At the MS2 level, Si7C in P-43m shows a volume per atom of 17.3 Å^3/atom.

At the DFT (PBEsol) level, ScGa2AlO6 in R3 shows an electron effective mass m* of 0.36 mₑ.

At the PET-OMat-S (machine-learned potential) level, Fe2Pt3Ni3 in P4mm (-2% biaxial strain in the (001) plane) shows a volume per atom of 12.6 Å^3/atom.

According to PET-OMat-S (machine-learned potential), hexagonal AgBiCo3In in P-6m2 has a lowest zone-center optical phonon frequency (negative if imaginary) of -40.15 cm⁻¹.